First-principles data

* amorphous SiO2 with a surface OH density of 4.1 nm⁻², surface O atom (bonded to H and Si, and to Mo of the adsorbate; donating an H bond to O; level with the adsorbate-free surface's top heavy atom) beside intact adsorbed MoOCl4, coverage 0.69 per nm²: r2SCAN ΔSCF on r2SCAN+rVV10 geometries (remark: its lab check passed, but had no case like this; one small patch, and a learned potential made the glass; the surface is metastable, as it has a lower form) EB(O 1s) (adsorbate-free surface E_vac = 0, calibrated to one experimental line) 538.33 eV, O 1s binding energy shift relative to the substrate peak 0.13 eV, initial-state contribution to the O 1s core-level shift relative to the substrate peak 0.11 eV, final-state component of the O 1s CLS (referenced to the substrate line) 0.02 eV
* adsorbed AlCl2 on Mo(321): RPBE//rev-vdW-DF2 (remark: the same calculation in rev-vdW-DF2 missed its lab check; some starts fell apart, so it may be short-lived) ΔEf (vs. Al(s), HCl(g), H2(g)) -3.86 eV
* gaseous tetraethoxotitanium (Ti(OEt)4), C atom (bonded to 3 H and C; one of 4 alike), isolated molecule: RPBE ΔSCF on r2SCAN+rVV10 geometries C 1s binding energy (referenced to the vacuum level, calibrated to one measured line) 290.35 eV, carbon 1s core-electron binding energy shift (ΔCEBE) from C bonded to 4 H in gaseous CH4 -0.49 eV
* amorphous InGaZnO4 of low density (5.53 g/cm³), Zn atom (bonded to 4 O; to 5 O without the defect; 3.81 Å from the defect) at an O vacancy (charge 0; the missing O was bonded to 2 In and 1 Ga; nearest metals In at 1.5 Å, In at 2.0 Å, Ga at 2.9 Å, Ga at 3.2 Å and In at 3.2 Å): DFT (r2SCAN) (remark: such values missed their lab check; a learned potential made the glass) ⁶⁷Zn quadrupolar coupling constant C_Q -21.7 MHz, quadrupolar asymmetry 0.44
* face-centered cubic aluminium, P at a substitutional site: RPBE (remark: the same calculation in PBEsol missed its lab check) triply degenerate eigenvalue of the elastic dipole tensor (> 0 for dilatation of the crystal) -1.1 eV
* wurtzite BeO in P63mc, As on O's site: hybrid DFT (HSE06) (remark: a further charge may be stable; not checked against measurements) most positive stable charge state 5 e, minimum stable charge q_min -1 e
* isolated nickel adatom on an unsupported 2H-MoTe2 monolayer: r2SCAN+rVV10 with spin–orbit coupling (remark: the same atoms are lower as another defect; such values missed their lab check) (1+/0) CTL above the VBM -0.32 eV, donor ionization energy (1+/0) 1.36 eV, ε(+1/0) − E_vac -5.27 eV
* α-aluminum(III) oxide, Mo atom occupying an Al lattice site, charge +3, no free-carrier scattering, 1e20 defects/cm³, 300 K, relaxation-time approximation: HSE06 (partly with r2SCAN force constants) + T-matrix and Boltzmann transport (remark: the same calculation in r2SCAN missed its lab check on dopants that give free carriers; the defect's scattering is probably a little low; may not be converged in the phonon mesh) phonon frequency at 50% thermal conductivity accumulation 3.9 THz, phonon MFP Λ at κ_cum/κL = 50% 43 nm